Computed values

Formula & Symmetry & Case & Method & Remark & Result \\
\hline
ZnSiO$_3$ & Amm2, #38 & - & revTPSS & doubtful & m$_h$* (harmonic average over directions) 1.772 mₑ \\
BiRbCl$_3$F & Cm, #8 & - & HSE06 & - & θ$_D$ from the mean sound velocity 157.6 K \\
AlZnSc$_2$ & P4/mmm, #123 & - & HSEsol & - & θ$_D$ from the mean sound velocity 465.2 K \\
LiCd2GaS4 & I-42m & +3% biaxial strain in the (001) plane, other dimensions held & HSE06 & - & computed bandgap 2.88 eV \\
Zn$_2$AgMg & I4/mmm, #139 & - & HSE06 & - & density of states N(E) averaged over approximately E$_F$ ± 0.2 eV 0.230 states/eV per atom; ⟨v$_F$⟩ 11.36 10⁵ m/s; G$_{Hill}$ 21.71 GPa; VRH Young's modulus 58.75 GPa; elastic stiffness coefficient c$_{11}$ 80.95 GPa; elastic stiffness coefficient c$_{12}$ 61.57 GPa \\
GeC$_2$O$_4$ & C2/c, #15 & - & HLE17 & doubtful & electron effective mass 4.65 mₑ \\
Ga$_3$AlIn$_2$N$_6$ & P1, #1 & - & r2SCAN & doubtful: two programs disagree under PBEsol & heat of formation -0.59 eV/atom \\
Ni$_3$Ti$_2$ZrSi$_3$ & P3m1, #156 & - & PET-OMat-S (machine-learned potential) & - & elastic stiffness coefficient c$_{44}$ 91.10 GPa; ν (Hill average) 0.262; v$_L$ (polycrystal) 7.147 km/s; polycrystalline shear wave velocity 4.060 km/s; θ$_D$ from the mean sound velocity 543.9 K \\